DFT results

NbMoSn4 in I4/mcm
functional: SG4
density of states within about 0.4 eV of the Fermi energy: 0.596 states/eV per atom

Zn3SSeTe in Imm2
functional: HSE06
calculated largest gap near EF: 2.179 eV
calculated energy gap between occupied and unoccupied states: 2.179 eV

Ta2NiS4 in P-3m1, two-dimensional (2D) nanosheet, 2 layers
functional: HSE06+D3(BJ)
density of states within about 0.2 eV of the Fermi energy: 0.184 states/eV per atom
spin polarization P close to the Fermi level: -28.60 %
largest on-site spin moment: 1.257 Bohr magnetons

Ga5AlP6 in Pmm2, neutral P vacancy (site 3 of 4), 24-atom cell, from the pure elements
functional: SCAN+rVV10
remark: doubtful: it includes the strain energy of another functional's geometry
ΔEf: 3.83 eV

VMoF6 in R-3, neutral missing Mo atom (Va_Mo), 32-atom cell
functional: LDA
remark: doubtful: the moment doesn't fit the electron count, so bands are partly filled on this k-mesh
total spin moment ms of the cell: 9.569 Bohr magnetons
largest on-site spin moment: 2.203 Bohr magnetons

V5Mo in C2/m, (110) slab, 11.0 Å film
functional: PBEsol
specific surface energy: 3.09 J/m²

Cs5CuBi2 in R-3m, neutral missing Bi atom (VBi), 32-atom cell
functional: PBEsol
remark: doubtful
total spin moment ms of the cell: 0.492 Bohr magnetons
largest on-site spin moment: 0.019 Bohr magnetons

Fe4AsP3Se4 in P1
functional: PBEsol
electron effective mass m*: 2.13 m₀

ZrPtGe in Pnma, (001) slab, 3.8 Å film
functional: LDA
density of states within about 0.2 eV of the Fermi energy: 0.986 states/eV per atom

Sr2ZnO2I2, N at the O position (NO) in a sheet, 1 in 8
functional: HSEsol
conduction band minimum below the vacuum level: 5.11 eV

Ta2AlC MAX phase in P63/mmc, Sn substituting for Al, 1 in 8
functional: r2SCAN
density of states within about 0.4 eV of the Fermi energy: 0.322 states/eV per atom

Au5Ag6Cu in Immm, neutral missing Au atom (VAu) (site 2 of 3), 36-atom cell
functional: PBEsol
density of states within about 0.4 eV of the Fermi energy: 0.272 states/eV per atom

tetragonal perovskite barium titanate, Mg at the Ti position (MgTi), 12.5% Mg
functional: PBEsol
remark: doubtful: the moment doesn't fit the electron count, so bands are partly filled on this k-mesh
calculated largest gap near EF: 2.138 eV
calculated energy gap between occupied and unoccupied states: 0.000 eV
measured: undoped BaTiO3 (perovskite, P4mm): band gap = 3.3 eV (approximate)

LaYPS in R3m, (11-20) slab, 6.1 Å film
functional: r2SCAN
specific surface energy: 1.32 J/m²

CuPt-ordered InGaSb2 in R3m, (11-20) slab, 6.7 Å film
functional: PBEsol
specific surface energy: 0.49 J/m²

Ni3PdPt4Sn4 in Cm
functional: r2SCAN
calculated bandgap: 0.00 eV

LaRhGa3 in I4mm, neutral La on the Ga site (LaGa) (5-fold site), 25-atom cell
functional: r2SCAN
density of states within about 0.4 eV of the Fermi energy: 0.524 states/eV per atom

RuCo2Al in Fm-3m
functional: PBEsol+SOC
net magnetic moment μ: 1.00 μB per atom

Y3Pd2Ga3Ge in P-62m
functional: PBEsol
lowest Γ-point phonon frequency excluding acoustic modes (imaginary reported as negative): 88.82 cm⁻¹

TiFeNiAl in F-43m, neutral missing Ti atom (VTi), 32-atom cell, from the pure elements
functional: PET-OMat-S (machine-learned potential)
ΔEf: 2.77 eV

AgAsO3 in R-3, (11-20) slab, 9.8 Å film
functional: HISS
remark: doubtful: it includes the strain energy of another functional's geometry
specific surface energy: 0.40 J/m²

Ba2ThAg2Se5 in C2/m, (010) slab, 4.3 Å film
functional: PBEsol
conduction band minimum below the vacuum level: 2.77 eV

Ga2Al4AsSb5 in C2, neutral Sb on the Al site (SbAl) (next to 4 Sb), 36-atom cell
functional: mBEEF
calculated largest gap near EF: 0.317 eV
calculated energy gap between occupied and unoccupied states: 0.000 eV

Rb4KI5 in Immm, neutral H in an interstitial position (H_i), 30-atom cell
functional: r²SCAN+D4
total spin moment ms of the cell: 1 Bohr magnetons
largest on-site spin moment: 0.613 Bohr magnetons

YAlI in C2/m
functional: r²SCAN+D3(BJ)
density of states within about 0.4 eV of the Fermi energy: 0.309 states/eV per atom

NbW2Mo4 in Fmmm, (100) slab, 7.9 Å film
functional: HSE06
remark: doubtful: it includes the strain energy of another functional's geometry
specific surface energy: 3.76 J/m²

KGeF2Cl in P2_1/m
functional: LDA
remark: doubtful
electron effective mass m*: 2.84 m₀

V3GaC in Cmcm, (110) surface, 8.5 Å film
functional: HSE12
remark: doubtful: it includes the strain energy of another functional's geometry
specific surface energy: 3.01 J/m²

Pd2Au in I4/mmm, Cd at the Au position (CdAu), 1 in 9
functional: BEEF-vdW
remark: doubtful: it includes the strain energy of another functional's geometry
substitution energy: -0.91 eV

EuAg5 in P6/mmm, K at the Eu position (KEu), 1 in 6
functional: PBEsol
substitution energy: 1.28 eV

Nb7Rh in R-3m, neutral Rh-on-Nb antisite (site 1 of 3), 32-atom cell, Nb-rich
functional: r2SCAN
ΔEf: 0.88 eV

Co3Ag2Cu2 in I4mm, (100) slab, 6.6 Å film
functional: HSE06
calculated bandgap: 0.00 eV